DFT results

formula	system	theory	remark	molecular adsorption energy (negative if bound) [eV]
amorphous SiO₂ with 4.1×10¹⁴ OH/cm²	bis(ethylcyclopentadienyl)ruthenium adsorbed on a full inhibitor layer of 1,2,4-triazole (bound by triazole + OH* → C2H2N3* + H2O; 3.4 per nm²), 1.45 nm² cell	ωB97M-V//r2SCAN+rVV10	not checked against measurements; one patch of a glass that a learned potential made; the slab has a lower form	-0.90
amorphous Si₃N₄ surface with 4.3 NH₂ nm⁻² and 4.3 NH nm⁻²	methanesulfonic acid adsorbed, 1.16 nm² cell	ωB97M-V//r2SCAN+rVV10	not checked against measurements; one patch of a glass that a learned potential made; the slab has a lower form	-1.03
pristine Ru(0001)	bis(diethylamino)silane adsorbed, 1.57 nm² cell	rev-vdW-DF2//r2SCAN+rVV10	this method missed its lab check on desorption	-1.21
pristine W(110)	MoCl5 adsorbed on a full inhibitor layer of hexafluoroacetylacetone (enol) (bound by Hhfac → C5HO2F6* + ½ H2; 2.0 per nm²), less one molecule per cell,, 1.48 nm² cell	optB88-vdW//r2SCAN+rVV10	not checked against measurements	-5.07